First-principles data

Na2PbUCl8 (P2/m, No. 10) | r2SCAN+U | μ_0M_s: 0.065 T
KZnPuS3 (Cmcm, No. 63) | r2SCAN+rVV10 | μ_0M_s: 0.39 T